A sheet of Sc2CF2 (space group R-3m) (2 layers) was studied in vdW-DF2, where its electron affinity χ equals 4.2 eV.
the Rh<sub>2</sub>Mg<sub>2</sub>Sr (100) surface (space group P4/mbm) (7.8 Å film) was studied in rMGGAC, where its DOS near E<sub>F</sub> (about ±0.2 eV) equals 0.592 states/eV per atom.
An As dopant on a Sn site (4-fold site) in Sn<sub>3</sub>GaRh<sub>4</sub>La<sub>2</sub> (space group C222) (1 in 9) was studied in DFT (r2SCAN), where its lattice constant a equals 6.333 Å, its cell parameter along the b axis equals 6.323 Å, its lattice parameter c equals 10.43 Å, its average nearest-neighbor distance at the 4-coordinate dopant site equals 2.420 Å and its atomic volume change ΔΩ/Ω<sub>0</sub> equals -1.331 %.
A (100) slab of CrNa<sub>3</sub>O<sub>4</sub> (about 10 Å thick (on the ordered crystal's own axes), with S for the outermost O) was studied in DFT (r2SCAN), where its ionization potential (IP) equals 4.8 eV.
Al<sub>3</sub>Ga<sub>5</sub>P<sub>2</sub>As<sub>6</sub> (space group Pm) was studied in hybrid DFT (HSE06), where its computed largest eigenvalue gap in the neighborhood of the Fermi level equals 1.940 eV and its computed highest occupied to lowest unoccupied eigenvalue gap equals 1.940 eV.
Within DFT (PBEsol), ZrTiO (space group P3m1) is found to have a cell volume per atom of 14 Å³/atom.
Within vdW-DF-C09, Co substituting for Hf in cotunnite HfO2 (space group Pnma) (25% Co) (remark: doubtful: the cells may be in different spin or electronic states, so their differences needn't come from the stated change) is found to have a computed largest eigenvalue gap in the neighborhood of the Fermi level of 1.440 eV and a computed highest occupied to lowest unoccupied eigenvalue gap of 0.000 eV. As measured, undoped HfO2 (phase not stated) has a band gap of 5.5 eV (bulk).
Within DFT (r2SCAN), a neutral S vacancy (next to 4 Co) in Co4NiVS8 (space group R3m) (28-atom cell) (remark: doubtful) is found to have a DOS near E<sub>F</sub> (about ±0.4 eV) of 0.306 states/eV per atom, a spin polarisation of the electronic states near the Fermi level of 19.20 %, a net spin magnetisation per cell of 6 Bohr magnetons and a largest local magnetic moment (spin contribution) of 2.171 Bohr magnetons.
Within SevenNet-l3i5 (machine-learned potential), the FeHfP (100) surface (space group Pnma) (15.5 Å film) is found to have a surface formation energy of 1.9 J/m².
A neutral Y vacancy in a sheet of YI3 (32-atom cell) was studied in DFT (r2SCAN) (remark: doubtful), where its ionization potential (IP) equals 6.1 eV.
Within hybrid DFT (HSE06), a neutral Pd monovacancy (site 1 of 3) in AlZn<sub>3</sub>Pd<sub>4</sub>Sr<sub>2</sub> (space group P-4m2) (30-atom cell) is found to have a DOS near E<sub>F</sub> (about ±0.4 eV) of 0.327 states/eV per atom.
Within HSE06+D3(BJ), an As dopant on a Se site in W<sub>3</sub>NbS<sub>6</sub>Se<sub>2</sub> (space group Imm2) (1 in 4) is found to have a substitution energy E<sub>sub</sub> of 1.9 eV.